Compound  Case  Method  Remark  Result
AlN in the NaCl (B1) structure containing 4.17% calcium and 4.17% germanium on the metal sites  σ = 0, single SQS configuration, Al44Ca2Ge2N48  HSE06 on r2SCAN+rVV10 geometries  this method missed its lab check  calculated band-gap energy (counting any defect levels) 4.27 eV
polar o-ZrO2 with 6.25% of the cations replaced by Ga and 1.56% of the O sites left vacant as compensation  (111)-oriented film at -1% epitaxial strain, biaxial, one Zr30Ga2O63 special quasirandom structure, uniform switching in which polar layers become spacers and vice versa  HSE06 on r2SCAN+rVV10 geometries  the polar phase is strongly distorted  calculated band-gap energy (at the transition state) 5.15 eV
AbC AbC-stacked parallel bilayer of CdI2-structured ZnBr2 on PtSe2  stacking order: bottom → top, anions: uppercase, in-plane lattices: strained to match  HSE06 on r2SCAN+rVV10 geometries  not checked against measurements  calculated band-gap energy 1.96 eV
12.5 cat.% Gd + 6.25 cat.% Si co-doped tetragonal Hf0.5Zr0.5O2 (P42/nmc) with compensating O vacancies on 3.12% of O sites  σ = 0, single SQS configuration, Hf13Zr13Gd4Si2O62  HSE06  not checked against measurements; the tetragonal cell is distorted, and is tetragonal only on average; 4f levels left out  calculated band-gap energy (counting any defect levels) 5.63 eV
wurtzite GaN co-doped with Mg (8.33% of cation sites) and Zr (8.33% of cation sites)  (0001) thin film, 0% epitaxial strain, one Ga40Mg4Zr4N48 SQS supercell, lowest unconstrained path found for ferroelectric switching of 48 f.u.  HSE06 on r2SCAN+rVV10 geometries  -  calculated band-gap energy (at the transition state) 2.92 eV
antipolar orthorhombic (Pbca) Hf0.25Zr0.75O2 doped with 6.25 cat.% Ba, charge-compensated by oxygen vacancies on 3.12% of the O sites  σ = 0, single SQS configuration, Zr23Hf7Ba2O62  PBEsol  not checked against measurements  calculated band-gap energy (counting any defect levels) 3.75 eV
lanthanum and vanadium co-doped ZrO2, monoclinic P21/c polymorph, 9.38% and 9.38% of cation sites respectively  σ = 0, single SQS configuration, Zr26La3V3O64  HSE06 on r2SCAN+rVV10 geometries  not checked against measurements  calculated band-gap energy (counting any defect levels) 3.55 eV
polar orthorhombic (Pca21) Hf0.5Zr0.5O2  (101) film at +2% biaxial strain, one quasi-random Hf16Zr16O64 cell, uniform polarization reversal through the tetragonal structure  HSE06 on r2SCAN+rVV10 geometries  the tetragonal structure is distorted  calculated band-gap energy (at the transition state) 5.83 eV
perovskite-phase CaTiO3 with Na occupying 4 of the Ca sites and Ta occupying 4 of the Ti sites in 8 formula units  P1, one SQS, σij = 0  HSE06 on r2SCAN+rVV10 geometries  not checked against measurements  calculated band-gap energy 4.09 eV
ZrO2:Al (12.5 cat%) in the monoclinic P21/c phase with compensating V_O on 3.12% of sites  εxx = εyy = -2% referred to the polar phase's (001) plane, this phase's own lowest-energy orientation, one SQS realization, Zr28Al4O62  r2SCAN+rVV10  not checked against measurements  calculated band-gap energy (counting any defect levels) 4.12 eV
polar orthorhombic (Pca21) ZrO2 with Lu on 6.25% of the cation sites and compensating vacancies on 1.56% of the O sites  clamped to the polar phase's (001) plane at +2% biaxial strain, in its own lowest orientation, one quasi-random Zr30Lu2O63 cell  r2SCAN  not checked against measurements  calculated band-gap energy (counting any defect levels) 3.85 eV
Y/Ta co-doped tetragonal Hf0.5Zr0.5O2 (P42/nmc) with 6.25% Y and 6.25% Ta on the cation sites  εxx = εyy = -2% referred to the polar phase's (001) plane, this phase's own lowest-energy orientation, one SQS realization, Hf14Zr14Y2Ta2O64  HSE06 on r2SCAN+rVV10 geometries  not checked against measurements  calculated band-gap energy (counting any defect levels) 5.44 eV
bilayer of MoSiGeN4 (N-Ge-N-Mo-N-Si-N from the bottom) on MoSiGeN4 (N-Si-N-Mo-N-Ge-N from the bottom) in AbBcBbA BaAcAaB stacking  stacking listed bottom to top, anions in uppercase  r2SCAN+rVV10  not checked against measurements  calculated band-gap energy 1.35 eV
wurtzite AlN co-doped with Ca (8.33% of cation sites) and Hf (8.33% of cation sites)  (0001) thin film, -2% epitaxial strain, one Al40Ca4Hf4N48 SQS supercell, lowest unconstrained path found for ferroelectric switching of 48 f.u.  HSE06 on r2SCAN+rVV10 geometries  -  calculated band-gap energy (at the transition state) 4.07 eV
monoclinic (P21/c) Hf0.5Zr0.5O2 with Al on 3.12% of cation sites and H on 1.56% of anion sites  σ = 0, single SQS configuration, Zr16Hf15AlO63H  HSE06 on r2SCAN+rVV10 geometries  not checked against measurements  calculated band-gap energy (counting any defect levels) 5.27 eV
wurtzite GaN with Zn on 8.33% of the cation sites and Zr on 8.33% of the cation sites  (0001) film at +2% biaxial strain, one quasi-random Ga40Zn4Zr4N48 cell, lowest unconstrained path found for polarization reversal in 48 formula units  HSE06 on r2SCAN+rVV10 geometries  -  calculated band-gap energy (at the transition state) 2.55 eV